- bare (0001) face of ruthenium, reaction HfCp(NMe2)3 → C11H22HfN3* + H* (by C-H scission; HfCp(NMe2)3 = (cyclopentadienyl)tris(dimethylamido)hafnium) at a full inhibitor layer of ethanol (bound by EtOH → C2H5O* + ½ H2; 5.7 per nm²), 1.57 nm² supercell: r2SCAN+rVV10 (remark: an unconfirmed saddle; the inhibitors move aside, over an unknown barrier) transition-state Bader charge of the reacting Ru atom 0.06 e, transition-state Bader charge of the reacting C atom 0.39 e, transition-state Bader charge of the reacting H atom -0.18 e